Simulation summary

At the r2SCAN level, rhombohedral LaSc(BO₃)₂ (R-3c, rhombohedral) shows an ε∞ of 3.47, a min ω_opt(Γ) of 60 1/cm and a highest zone-centre phonon wavenumber with the longitudinal-optical (LO) correction of 1374 1/cm.
At the AFQMC on cohesion (against r²SCAN) level, beta-SbO₂ (C2/c, monoclinic) shows a change in cohesive energy on going from DFT to auxiliary-field QMC of 0.01 eV per atom.